First-principles data

Crystal	Symmetry	System	Theory	Result
GaAl₄P₅	Imm2, No. 44	P(Al) defect, 4d site at (0, 0.4, 0), at the chemical potential limit giving the lowest defect formation energy	r²SCAN with HSE06 band edges	formation energy with the Fermi level at midgap 1.47 eV
double perovskite lanthanum magnesium titanate (101̄) surface	-	top layer O, then O and O	r2SCAN	surface energy σ 1.32 J/m²
WMo₂Se₂S₄	P3m1, No. 156	V(S) defect, Wyckoff 1b, x = 1/3, y = 2/3, z = 0.42, at the chemical potential limit most favourable to the defect	r²SCAN+rVV10 with HSE06 band edges	defect formation energy at the valence band maximum (q = 0) 1.93 eV; defect formation energy at the valence band maximum (q = -1) 2.84 eV; defect formation energy at the valence band maximum (q = -2) 4.22 eV
Mn3Sn2Ge	P6/mmm	(10-10) surface, ending in half a plane of MnGe over Sn	r2SCAN	isotropic surface stress f (tensile positive) 0.6 N/m